First-principles data

Q: What does HISS give for Si on Hf's site next to a vacancy of O in monoclinic HfO2 (P21/c) (on the O site with 3 Hf neighbours at a mean 2.08 Å, net spin 1 μB at charge +1 and 0 μB at charge 0, in a metastable form at charge 0) (remark: one charge is never the lowest (negative U); the host also self-traps holes; such values missed their lab check)?
A: The luminescence band width at 0 K for capture of a hole by the defect with charge 0 is 0.52 eV.